Simulation summary

At the r2SCAN level, a pair of substitutional copper (replacing ruthenium) and interstitial oxygen atoms in AlRu [#221] (CsCl-structured host, 108-site supercell, separation 2.31 Å, disjoint first-neighbour shells, local environment of O: 2 Al, 1 Ru) shows a shortest O-Al distance of 1.79 Å.